1. ReRh$_2$Ir [P4mm]: r2SCAN volume 14.1 A^3/atom
2. Pb$_4$ZnF$_{10}$ [I4/mmm]: r2SCAN formation energy -2.55 eV/atom
3. ZrSiTe (010) surface [Cmcm]: PBE specific surface energy 0.01 J/m^2
4. Na$_4$ZnO$_3$ [C2/m]: r2SCAN formation energy -1.44 eV/atom
5. CsKS2 [P63/mmc]: r²SCAN+rVV10 crystal density 2.80 g/cc, decomposition energy (negative if stable) 13 meV/atom, cohesive energy per atom 3.08 eV/atom
6. SrAl$_2$S$_4$ [P2$_1$/c]: HSE06 computed band gap 4.20 eV
7. Hg knocked out of GaSb at −1% strain: PBEsol Born-Oppenheimer dynamics with relativistic knock-on kinematics threshold electron energy E$_{th}$ for atomic displacement 316 keV
8. Si: silicon with 1 As and 1 B added, and 1 Si removed, in charge state −1, structure 4d6c38: r2SCAN total energy change from the initial state -1.00 eV
9. RbCdCl$_3$ [Pnma]: HSE06 computed direct gap E$_g$^dir 5.23 eV
10. Ba2CaC6O6N6 [R-3]: r2SCAN crystal density 3.63 g/cc, decomposition energy (negative if stable) -16 meV/atom, cohesive energy per atom 6.03 eV/atom
11. Cu$_2$O grown in a hydrogen ambient (10^−2 bar, 1100 °C, anion share 0.6) with Mg at a doping level of 10^20.7 cm⁻³ and given a post-growth anneal at 600 °C: VASP (PBEsol) (remark: hydrogen from H2 or its compound with the anion, whichever gives it the lower chemical potential) log₁₀(p/cm⁻³) 20.68, acceptor ionization energy 0.145 eV
12. BaTiO$_3$ [Amm2]: r²SCAN+rVV10 crystal density 6.04 g/cc, decomposition energy (negative if stable) -48 meV/atom, cohesive energy per atom 6.63 eV/atom; vs expt.: BaTiO3 (P4mm): density = 5.9 g/cm³ (single crystal, given as specific gravity)
13. La$_2$SeBr$_2$ [R$\bar{3}$m]: r²SCAN+rVV10 crystal density 5.41 g/cc, decomposition energy (negative if stable) -6 meV/atom, cohesive energy per atom 4.99 eV/atom, DOS at E$_F$ 0.41 per eV per atom
14. diamond (C), doped with 10^19 cm⁻³ B, grown at 800 °C: VASP (PBEsol) log₁₀(p/cm⁻³) 17.73, log10 of the solubility limit in cm⁻³ 18.40, chemical-potential supersaturation 0.222 eV
15. Na$_2$CrTiN$_4$ [I$\bar{4}$]: r2SCAN volume 13.6 A^3/atom
16. GaInAs$_2$ strained by −1.2%: PBEsol energy of formation from the binary constituents 20.0 meV/atom
17. vacancy-ordered double perovskite K2PdCl6 [Fm-3m]: vdW-DF-cx magnetic moment 0.00 Bohr magnetons per atom
18. Ba2CaBiO6 [R-3]: r2SCAN largest atom-resolved magnetic moment 0.16 μB, net magnetization 0.07 T, absolute spin polarisation at the Fermi level 100 %, energy by which FM order is favored over the best competing order 10 meV per magnetic atom
19. Zr$_2$BI$_2$ [R$\bar{3}$m]: rev-vdW-DF2 crystal density 6.21 g/cc, decomposition energy (negative if stable) 1 meV/atom, DOS at E$_F$ 0.31 per eV per atom
20. Pd$_3$Au on Pd(111) at 250 °C: VASP (RPBE) lowest energy of exchange with the subsurface layer 0.37 eV, ΔE$_{ads}$(CO) -1.59 eV, metal–CO stretching wavenumber at the top site 434 cm^-1, C-O stretch freq. (CO, top site) 2066 cm^-1
21. Ba$_3$Au$_2$Al$_2$ [Immm]: r2SCAN volume 32.5 A^3/atom
22. SnS co-doped with 10^19.42 cm⁻³ Na and 10^20.7 cm⁻³ Pb and grown at 200 °C with an anion share of 1: VASP (PBEsol) (remark: in holes, at the solubility limit) log₁₀ of the upper limit on doping in cm⁻³ 19.81
23. IrB$_2$ [P6$_3$/mmc]: r²SCAN+rVV10 volume 9.4 A^3/atom
24. BaPbTi$_2$O$_6$ [R3m]: r2SCAN volume 12.8 A^3/atom